Computed values

amorphous InGaZnO4, O atom (bonded to 1 In and 2 Ga; 2.52 Å from the defect) at an O vacancy holding one H (charge -1; as H on metal; the missing O was bonded to 3 In and 1 Ga; nearest metals Ga at 2.0 Å, Ga at 2.2 Å, In at 2.3 Å, In at 2.3 Å and In at 2.9 Å); r2SCAN meta-GGA (remark: not checked against measurements; a learned potential made the glass; metals trap two of the electrons, and in HSE06 such forms are almost never as stable as charge +1; includes a lasting rearrangement of the glass; without the cell's charged background, about 0.2 eV higher per unit of positive charge; with the core hole its sign may differ); O 1s binding energy shift without final-state effects, relative to the O average in the defect-free film: 0.01 eV; initial-state contribution to the O 1s binding energy shift, referenced to the same atom with no defect present: 0.00 eV
amorphous multicomponent oxide with In, Ga and Zn cations in a mole ratio of 10:1:1, O atom (bonded to 4 In; 2.77 Å from the defect) at an O vacancy (charge +2; the missing O was bonded to 2 In, 1 Ga and 1 Zn; nearest metals Zn at 1.9 Å, In at 2.3 Å, In at 2.5 Å, Ga at 2.5 Å and Ga at 3.6 Å); r2SCAN meta-GGA (remark: not checked against measurements; a learned potential made the glass; without the cell's charged background, about 0.2 eV higher per unit of positive charge; with the core hole its sign may differ); O 1s binding energy shift without final-state effects, relative to the O average in the defect-free film: 0.71 eV; initial-state contribution to the O 1s binding energy shift, referenced to the same atom with no defect present: 0.23 eV
amorphous multicomponent oxide with In, Ga and Zn cations in a mole ratio of 2:3:1, O atom (bonded to 2 Ga and 1 Zn; to 1 In, 2 Ga and 1 Zn without the defect; 3.45 Å from the defect) at interstitial H (charge +1; as a hydroxyl; nearest metals Ga at 2.6 Å, Zn at 2.6 Å, Ga at 2.6 Å, Ga at 2.9 Å and Ga at 3.3 Å); r2SCAN meta-GGA (remark: not checked against measurements; a learned potential made the glass; without the cell's charged background, about 0.2 eV higher per unit of positive charge; with the core hole its sign may differ); O 1s binding energy shift without final-state effects, relative to the O average in the defect-free film: 0.35 eV; initial-state contribution to the O 1s binding energy shift, referenced to the same atom with no defect present: 0.27 eV
a-Ga-Zn-O (cation ratio Ga:Zn = 1:5), O atom (bonded to 2 Ga and 1 Zn; 2.88 Å from the defect) at interstitial H (charge +1; as a hydroxyl; nearest metals Zn at 2.4 Å, Zn at 2.5 Å, Zn at 2.5 Å, Zn at 2.6 Å and Zn at 2.6 Å); r2SCAN meta-GGA (remark: not checked against measurements; a learned potential made the glass; without the cell's charged background, about 0.2 eV higher per unit of positive charge; with the core hole its sign may differ); O 1s binding energy shift without final-state effects, relative to the O average in the defect-free film: 0.17 eV; initial-state contribution to the O 1s binding energy shift, referenced to the same atom with no defect present: 0.15 eV
amorphous multicomponent oxide with In, Ga and Zn cations in a mole ratio of 2:1:2, O atom (bonded to 2 In and 1 Zn; 3.09 Å from the defect) at an O vacancy (charge 0; the missing O was bonded to 1 In and 3 Zn; nearest metals Zn at 1.5 Å, Zn at 1.6 Å, In at 2.0 Å, Zn at 3.1 Å and Ga at 3.6 Å); r2SCAN meta-GGA (remark: not checked against measurements; a learned potential made the glass; with the core hole its sign may differ); O 1s binding energy shift without final-state effects, relative to the O average in the defect-free film: -0.38 eV; initial-state contribution to the O 1s binding energy shift, referenced to the same atom with no defect present: -0.17 eV
Ga2O3 in the amorphous state, O atom (bonded to 3 Ga; to 2 Ga without the defect; 2.27 Å from the defect) at interstitial H (charge -1; as H on metal; nearest metals Ga at 1.5 Å, Ga at 1.9 Å, Ga at 2.9 Å, Ga at 3.2 Å and Ga at 3.3 Å); r2SCAN meta-GGA (remark: not checked against measurements; a learned potential made the glass; usually not the lowest form at this charge; without the cell's charged background, about 0.2 eV higher per unit of positive charge; with the core hole its sign may differ); O 1s binding energy shift without final-state effects, relative to the O average in the defect-free film: -0.33 eV; initial-state contribution to the O 1s binding energy shift, referenced to the same atom with no defect present: 0.19 eV
amorphous multicomponent oxide with In, Ga and Zn cations in a mole ratio of 3:1:1, O atom (bonded to 1 In, 1 Ga and 1 Zn; 3.30 Å from the defect) at an O vacancy (charge 0; the missing O was bonded to 2 In and 2 Zn; nearest metals In at 1.7 Å, Zn at 2.1 Å, In at 2.2 Å, Zn at 2.6 Å and Ga at 3.2 Å); r2SCAN meta-GGA (remark: not checked against measurements; a learned potential made the glass; with the core hole its sign may differ); O 1s binding energy shift without final-state effects, relative to the O average in the defect-free film: -0.06 eV; initial-state contribution to the O 1s binding energy shift, referenced to the same atom with no defect present: 0.14 eV
amorphous multicomponent oxide with In, Ga and Zn cations in a mole ratio of 5:1:6, O atom (of a hydroxyl; neighbours Zn at 1.98 Å (which has 3 O), In at 2.21 Å (6 O), In at 2.23 Å (6 O); H at 1.015 Å; 1.01 Å from the defect) at an O vacancy holding two H (charge +2; as one H on metal and a hydroxyl; the missing O was bonded to 1 In, 1 Ga and 1 Zn; nearest metals Zn at 1.7 Å, Ga at 2.0 Å, In at 2.8 Å, Zn at 3.3 Å and Zn at 3.3 Å); r2SCAN meta-GGA (remark: not checked against measurements; a learned potential made the glass; without the cell's charged background, about 0.2 eV higher per unit of positive charge; with the core hole its sign may differ); O 1s binding energy shift without final-state effects, relative to the O average in the defect-free film: 0.84 eV; initial-state contribution to the O 1s binding energy shift, referenced to the same atom with no defect present: 1.32 eV
a-Ga-Zn-O (cation ratio Ga:Zn = 1:2), O atom (bonded to 3 Ga and 1 Zn; to 3 Ga without the defect; 2.80 Å from the defect) at interstitial H (charge -1; as H on metal; nearest metals Ga at 1.6 Å, Zn at 1.8 Å, Zn at 2.8 Å, Ga at 2.9 Å and Ga at 2.9 Å); r2SCAN meta-GGA (remark: not checked against measurements; a learned potential made the glass; usually not the lowest form at this charge; without the cell's charged background, about 0.2 eV higher per unit of positive charge; with the core hole its sign may differ); O 1s binding energy shift without final-state effects, relative to the O average in the defect-free film: 0.22 eV; initial-state contribution to the O 1s binding energy shift, referenced to the same atom with no defect present: -0.36 eV
a-In-Zn-O (cation ratio In:Zn = 1:5), O atom (bonded to 1 In and 3 Zn; 3.47 Å from the defect) at interstitial H (charge -1; as H on metal; nearest metals Zn at 1.6 Å, Zn at 1.7 Å, Zn at 2.7 Å, Zn at 2.7 Å and Zn at 2.8 Å); r2SCAN meta-GGA (remark: not checked against measurements; a learned potential made the glass; usually not the lowest form at this charge; without the cell's charged background, about 0.2 eV higher per unit of positive charge; with the core hole its sign may differ); O 1s binding energy shift without final-state effects, relative to the O average in the defect-free film: 0.54 eV; initial-state contribution to the O 1s binding energy shift, referenced to the same atom with no defect present: -0.01 eV
amorphous multicomponent oxide with In, Ga and Zn cations in a mole ratio of 1:1:2, O atom (bonded to 1 In, 1 Ga and 1 Zn; 3.12 Å from the defect) at interstitial H (charge +1; as a hydroxyl; nearest metals Zn at 2.3 Å, Ga at 2.4 Å, Ga at 2.7 Å, Zn at 2.9 Å and Zn at 3.1 Å); r2SCAN meta-GGA (remark: not checked against measurements; a learned potential made the glass; includes a lasting rearrangement of the glass; without the cell's charged background, about 0.2 eV higher per unit of positive charge; with the core hole its sign may differ); O 1s binding energy shift without final-state effects, relative to the O average in the defect-free film: -0.11 eV; initial-state contribution to the O 1s binding energy shift, referenced to the same atom with no defect present: 0.46 eV
a-Ga-Zn-O (cation ratio Ga:Zn = 5:1), O atom (bonded to 2 Ga and 2 Zn; 3.18 Å from the defect) at interstitial H (charge -1; as H on metal; nearest metals Ga at 1.7 Å, Ga at 2.0 Å, Ga at 2.5 Å, Zn at 2.9 Å and Ga at 3.1 Å); r2SCAN meta-GGA (remark: not checked against measurements; a learned potential made the glass; usually not the lowest form at this charge; without the cell's charged background, about 0.2 eV higher per unit of positive charge; with the core hole its sign may differ); O 1s binding energy shift without final-state effects, relative to the O average in the defect-free film: 0.36 eV; initial-state contribution to the O 1s binding energy shift, referenced to the same atom with no defect present: -0.11 eV